Cr_B in cubic boron arsenide was studied in DD-RSH-CAM (remark: less sure for a partly filled d or f shell; this method missed its lab check), where its ε(0/+) − Ev equals 0.37 eV, its Ec − ε(0/+) equals 1.43 eV, its ε(−/0) − Ev equals 1.22 eV and its Ec − ε(−/0) equals 0.57 eV. Within optB88-vdW on rev-vdW-DF2 geometries, an ordered monolayer of the carboxylic acid C11H5F17O2 (R-COOH → RCOO* + H*, R = 1H,1H,2H,2H-perfluorodecyl, H* on a surface anion) on adsorbate-free monoclinic WO3(001) surface (remark: this kind of calculation missed its lab check; at one density or more, protons moved, so the layer isn't quite the equation's product) is found to have a packing density with the lower energy per molecule (1.84 vs. 3.69) of 3.69 molecules/nm². Within RPBE on r2SCAN geometries, an extra Pd atom in amorphous W2N (relaxed from the largest voids, mean over sites) (remark: not checked against measurements; a learned potential made the glass) is found to have a heat of solution relative to bulk Pd of 0.44 eV. Within rev-vdW-DF2//r2SCAN+rVV10, the reaction Ni* + 2 Cl* + 2 PMe3(g) → Ni vacancy + NiCl2(PMe3)2(g) at a top Ni atom (originally bonded to 5 Cl) on (10-14) facet of NiCl2 (1.44 nm² supercell) (remark: not checked against measurements; another spin state is close in energy; its electronic state is in doubt) is found to have an overall energy of reaction per atom etched of -0.72 eV. Au_i in monoclinic hafnia (charge 0, spin 1/2, about C1 symmetry, nucleus: O with 3 Hf at 2.03 to 2.16 Å, 2.71 Å from the atom with the most spin) was studied in r2SCAN on HSE06 geometries (remark: this charge is never the stable one), where its ¹⁷O quadrupolar coupling constant CQ equals -0.81 MHz and its local spin population from Voronoi analysis equals 0.057 electrons. V_O in hexagonal lanthana (6-coordinate O site, mean O–La bond length 2.73 Å, spin-only moments 1 μB (charge +1) and 0 μB (charge 0)) was studied in HSE06 (remark: the host also self-traps holes; such values missed their lab check), where its PL band width W(0 K) for hole capture by the 0 state equals 0.39 eV. Within scalar-relativistic MP2, a free pair of neutral silver and tantalum atoms (lowest state found, E(AB) − E(A) − E(B)) (remark: not checked against measurements) is found to have an interaction energy at a separation of 0.4 Å of 7710.3 eV, an interaction energy at a separation of 0.45 Å of 5324.0 eV, an interaction energy at a separation of 0.5 Å of 3751.1 eV, an interaction energy at a separation of 0.6 Å of 2012.3 eV, an interaction energy at a separation of 0.7 Å of 1146.7 eV and an interaction energy at a separation of 0.8 Å of 666.2 eV. H_i defect in amorphous In-Ga-Zn oxide, cation ratio In:Ga:Zn = 1:3:2 (model 5 (168 atoms/cell), Fermi level at EC, reservoir ½H2) was studied in HSE06 (remark: a learned potential made the glass; not checked against measurements), where its formation energy of the energetically most favourable site, charge +1 equals -0.82 eV and its ΔEf(q = -1) at the lowest-energy site, with q = -1 limited to the hydride equals 0.62 eV. Ti-substituted ZnO in the zinc blende structure, 2.08% of cation sites, charge-balanced by empty cation sites (2.08% of cation sites) (fully relaxed, single Zn46TiO48 SQS) was studied in r2SCAN+rVV10 (remark: not checked against measurements), where its relative energy with respect to the wurtzite phase equals 19.4 meV per formula unit. Within ωB97M-V//PBE0-D3(BJ), the gas-phase reaction SiMe(OMe)3 → SiHMe(OMe)2 + HCHO (remark: not checked against measurements) is found to have a ΔH^‡(298 K), single step of 302.8 kJ/mol, a ΔG‡ (298 K, 1 bar), one step of 309 kJ/mol, a ΔG‡ (500 K, 1 bar), one step of 312 kJ/mol and a ΔG‡ (700 K, 1 bar), one step of 314 kJ/mol. Within r2SCAN+rVV10, Mo(NtBu)2(NMe2)2 adsorbed on bare TiN(100) (coverage 0.56 per nm², intact) is found to have a minimum N-Ti distance between adsorbate N and surface Ti of 1.94 Å, a minimum Mo-N distance between adsorbate Mo and surface N of 2.06 Å, a largest change in d(Mo–N) from the free to the adsorbed molecule of 0.296 Å, a largest change in d(C–N) from the free to the adsorbed molecule of 0.031 Å and a largest change in C-C bond length on adsorption of 0.012 Å. The reaction O-H* + Hf(NMe2)4 → O-Hf(NMe2)3* + HNMe2 (Hf(NMe2)4 = tetrakis(dimethylamido)hafnium) at a full inhibitor layer of butanethiol (bound by BuSH + OH* → C4H9S* + H2O; 5.2 per nm²), less one molecule per cell, on amorphous InGaZnO4 with 6.9 OH per nm² (1.16 nm² cell, gas at 10 Pa) was studied in transition-state theory on optB88-vdW//r2SCAN+rVV10 (remark: not checked against measurements; a surface atom is drawn up, over an unknown barrier; an unconfirmed saddle; one patch of a glass that a learned potential made; the slab has a lower form; with estimated vibrations), where its kB T² d ln k/dT for the reaction from the adsorbed state at 250 °C equals 1.40 eV, its log10(k/s⁻¹) from the adsorbed state at 250 °C equals -3.5, its log10 of the reverse rate constant in s⁻¹ at 250 °C equals 8.0 and its log10 of the probability of reaction per gas-surface collision at 250 °C equals -15.0. Within harmonic transition-state theory on r2SCAN+rVV10//rev-vdW-DF2, the reaction SiCl2F* → SiCl2* + F* on Ni-terminated δ-Ni2Si(100) (axes b < a < c) (remark: the same calculation in rev-vdW-DF2 missed its lab check on barriers) is found to have a log10 kf(200 °C) in s⁻¹ of 1.2, a log10 kf(300 °C) in s⁻¹ of 3.2, a log10 kf(400 °C) in s⁻¹ of 4.7 and a 300 °C reverse rate constant per site at unit coverages, log10(k/s⁻¹) of 7.2. the gas-phase dissociation MoO2(OMe)⁻ → MoO2⁻ + OCH3 was studied in ωB97M-V//ωB97X-D3(BJ) (remark: not checked against measurements), where its ΔE_diss(0 K) equals 4.19 eV. Within rev-vdW-DF2, the reaction SiCl2I2* → SiClI2* + Cl* on Si-terminated CoSi2(111) is found to have a transition-state Cl–Si bond length for the bond being broken of 2.61 Å, an imaginary frequency of the transition state (magnitude, rigid slab) of 117 cm⁻¹, a net Bader charge of the adsorbate at the transition state of -0.55 e and a ZPE correction to the forward barrier of -0.05 eV. Within CCSD(T)//PBE0-D3(BJ), the gas-phase reaction CdMe2 → CdMe + Me (remark: the same calculation in ωB97M-V missed its lab check) is found to have a bond dissociation enthalpy, ΔH_298 of 263.6 kJ/mol. Within r2SCAN+rVV10, the reaction Hf-O + H2O → Hf-OH + H-O of one molecule with one Hf-O bond in amorphous Hf2Si2O5N2 (at one 1.89 Å bond picked as typical, with the attacked Hf bonded to 3 O and 2 N, and the leaving O to 1 Si and 1 Hf at an angle of 157° to the bond, in the product) (remark: a learned potential made the glass; the attacked bond doesn't fully break) is found to have a r(Hf_attacked–O_leaving) of 2.04 Å, a Hf–O distance (attacked atom to the molecule's O) of 1.99 Å, a d(O_molecule–H_transferred) of 3.41 Å and an internuclear distance r from the migrating H to the leaving-group O of 1.02 Å. Ta5As4 (tantalum arsenide) (I4/m, No. 87) (r2SCAN lattice parameters and atomic positions) was studied in r²SCAN, where its vF (Fermi-surface average) equals 4.30 ×10⁵ m/s. Within optB88-vdW//rev-vdW-DF2, OH adsorbed on Ni/Si-terminated NiSi(010) (axes b < a < c) (remark: the same calculation in rev-vdW-DF2 missed its lab check) is found to have a formation energy referenced to gas-phase H2O and H2 of -1.25 eV. an extra F atom in amorphous WN (mean over cells, without zero-point energy) was studied in r²SCAN (remark: not checked against measurements; a cell of the glass isn't fully settled; a learned potential made the glass), where its ΔE_sol per atom from F2(g) at the lowest-energy site equals -2.82 eV. Within harmonic transition-state theory on optB88-vdW//rev-vdW-DF2, the reaction Ru(Me-amd)2(CO)2* → Ru(Me-amd)2(CO)* + CO* on Ru(0001) precovered with 12.6 Si per nm² (1.59 nm² cell, Me-amd: N,N'-dimethylacetamidinate) (remark: the same calculation in rev-vdW-DF2 missed its lab check on clean surfaces' barriers; the surface itself rearranges; an adsorbed state may be short-lived; the layer has a lower arrangement that the search missed; the layer rearranges into a lower form than its reference; the search may have missed a lower arrangement of the layer; DFT didn't follow the whole path; may be too fast, as any rise to the separated fragments isn't counted) is found to have a log10 kf(200 °C) in s⁻¹ of 4.2, a log10 kf(300 °C) in s⁻¹ of 5.2 and a log10 kf(400 °C) in s⁻¹ of 5.8. An O atom (bonded to 3 Co of the surface; one of 3 alike) of reacted O3 (split into 3 × O (on Co)) on uncovered (0001) face of cobalt (1.19 nm⁻² coverage) was studied in RPBE ΔSCF on r2SCAN+rVV10 geometries (remark: not checked against measurements; other products may be lower), where its O 1s binding energy shift relative to O bonded to O in gas-phase O3, after adding the work function of the adsorbate-free surface equals -7.30 eV. Within r²SCAN, an O atom (bonded to 2 In and 1 Ga; 2.14 Å from the defect) at interstitial H (charge -1; as a hydroxyl; nearest metals Ga at 2.3 Å, In at 2.5 Å, In at 2.5 Å, In at 2.8 Å and Ga at 2.9 Å) in amorphous In-Ga-Zn oxide (In:Ga:Zn = 3:1:1) (remark: such values missed their lab check; a learned potential made the glass; it may ionize in a larger cell; metals trap two of the electrons, and in HSE06 such forms are almost never as stable as charge +1; includes a lasting rearrangement of the glass) is found to have an oxygen-17 quadrupolar coupling C_Q of 5.04 MHz and an electric field gradient asymmetry parameter of 0.58. Within r2SCAN+rVV10, a full inhibitor layer of hexanethiol (bound by HexSH + OH* → C6H13S* + H2O) on amorphous Al2O3 with 7.2 OH per nm² (1.11 nm² cell, 4.5 molecules per nm²) (remark: one patch of a glass that a learned potential made; the slab has a lower form) is found to have an average S-Al bond length to the surface of 2.32 Å, a mean Bader charge of the largest adsorbed fragment of a molecule of -0.78 e and a change in the cell's dipole moment from the uninhibited surface (positive if its positive end points outward) of -0.06 e Å. Within r2SCAN-D4//ωB97X-D3(BJ), the post-reaction complex for the gas-phase ligand metathesis TiF4 + AlCl3 → TiClF3 + AlCl2F (S = 0) (remark: not checked against measurements) is found to have an enthalpy at 298 K with respect to the infinitely separated reactants of -113.6 kJ/mol. Within HSE06, Ge on Zr's site in monoclinic ZrO2 (P21/c) (charge -1, spin 1/2, about C1 symmetry, nucleus: O with 3 Zr at 2.08 to 2.19 Å, 2.57 Å from the atom with the most spin) (remark: this charge is never the stable one) is found to have a site-projected net spin of p character (PAW sphere) of 0.023 electrons. tetragonal P42/nmc Hf0.5Zr0.5O2 with C substituting 3.12% of the cations (fully relaxed, single Zr16Hf15CO64 SQS) was studied in HSE06 on r2SCAN+rVV10 geometries (remark: not checked against measurements; the tetragonal cell is distorted, and is tetragonal only on average), where its calculated band-gap energy (counting any defect levels) equals 5.79 eV. Within r2SCAN+SOC + Boltzmann transport with a constant relaxation time, β-ditantalum hydride (C222, No. 21) (r2SCAN-optimized geometry with lattice parameters a < b < c) (remark: the same calculation in r2SCAN missed its lab check on Hall coefficients for a constant mean free path) is found to have an ordinary low-field Hall coefficient RH for B ∥ a at 295 K (negative for electrons) of 1.34 ×10⁻¹⁰ m³/C, an initial slope dρ_H/dB of the ordinary Hall resistivity for B ∥ b at 295 K (negative if electron-like) of 0.766 ×10⁻¹⁰ m³/C, an initial slope dρ_H/dB of the ordinary Hall resistivity at 295 K for B ∥ c (negative if electron-like) of 0.287 ×10⁻¹⁰ m³/C and a direction-averaged ordinary low-field Hall coefficient RH at 295 K (negative for electrons) of 0.797 ×10⁻¹⁰ m³/C. Within harmonic transition-state theory on r2SCAN+rVV10//rev-vdW-DF2, the surface reaction CH3(ads) + O(ads) → CH2(ads) + OH(ads) on Pt(111) (remark: the same calculation in rev-vdW-DF2 missed its lab check on barriers) is found to have a log10 of the forward rate constant in s⁻¹ at 200 °C, per site at unit coverages of -3.5, a log10 of the forward rate constant in s⁻¹ at 300 °C, per site at unit coverages of -0.7, a log10 of the forward rate constant in s⁻¹ at 400 °C, per site at unit coverages of 1.2 and a 300 °C reverse rate constant per site at unit coverages, log10(k/s⁻¹) of 1.2. Within HISS, Os_Si in alpha-quartz silica (total magnetic moment 2 μB for q = -2 and 3 μB for q = -3) (remark: an unsure charge correction) is found to have a mass-weighted atomic displacement between the relaxed -2 and -3 charge states of 4.07 amu^½ Å and a peak atomic displacement for the -2/-3 charge-state pair of 0.36 Å. Within transition-state theory on HSE06-D3(BJ)//r2SCAN+rVV10 with a CCSD(T) cluster correction, the reaction H2O(g) → OH* + H* (dissociative adsorption) at two bonded surface atoms (bare Ge and bare Ge) on Ge(110) surface with all other surface sites capped by H (1.36 nm² supercell) (remark: r2SCAN+rVV10 missed its lab check on barriers) is found to have a lg(r/s⁻¹) per free surface site, gas → TS, 1 Torr, 300 °C of -2.7, a lg(r/s⁻¹) per free surface site, gas → TS, 1 Torr, 400 °C of -2.0, a lg(r/s⁻¹) per free surface site, gas → TS, 1 Torr, 500 °C of -1.4, a common logarithm of the rate constant in s⁻¹ for the adsorbed reactant to cross the barrier at 300 °C of 2.9, a common logarithm of the rate constant in s⁻¹ for the adsorbed reactant to cross the barrier at 400 °C of 4.3 and a common logarithm of the rate constant in s⁻¹ for the adsorbed reactant to cross the barrier at 500 °C of 5.3. Within transition-state theory on ωB97M-V//r2SCAN+rVV10, the reaction [C4H7O2]* + Ru(tmm)(CO)3 → [C4H7O2]Ru(tmm)(CO)2* + CO (Ru(tmm)(CO)3 = tricarbonyl(trimethylenemethane)ruthenium) at a full inhibitor layer of butanoic acid (bound by nPrCOOH + NH2* → C4H7O2* + NH3; 4.3 per nm²) on amorphous Si3N4 with 4.3 NH2 and 4.3 NH per 100 Å² of surface (1.16 nm² supercell, gas pressure 10 Pa) (remark: not checked against measurements; its edge-sharing tetrahedra may be unusually reactive; one patch of a glass that a learned potential made; the slab has a lower form; with estimated vibrations) is found to have a kB T² d ln k/dT for the reaction from the adsorbed state at 250 °C of 2.03 eV, a log10(k/s⁻¹) from the adsorbed state at 250 °C of -6.1, a log10 of the reverse rate constant in s⁻¹ at 250 °C of 11.5 and a log10 of the probability of reaction per gas-surface collision at 250 °C of -18.8.